Compound	Space group	Theory	G$_{VRH}$ [GPa]	Hill-averaged Young's modulus [GPa]	Stiffness matrix element C11 [GPa]	Stiffness matrix element C12 [GPa]	Stiffness matrix element C13 [GPa]
CsGeI$_{3}$ (cesium triiodogermanate)	R3m, No. 160	DFT (PBEsol)	10.38	25.90	33.89	10.38	10.73